formula, system, theory, remark, ⁷¹Ga NMR quadrupolar coupling parameter C_Q [MHz]
melt-quenched amorphous InGaZnO4 (quench rate 270 K/ps), "Ga atom (bonded to 4 O; 3.90 Å from the defect) at an O vacancy (charge 0; the missing O was bonded to 2 In and 1 Ga; nearest metals In at 1.7 Å, In at 1.8 Å, Ga at 2.4 Å, Ga at 3.5 Å and In at 3.7 Å)", HSE06 on r2SCAN geometries, such values missed their lab check; a learned potential made the glass; includes a lasting rearrangement of the glass, -14.6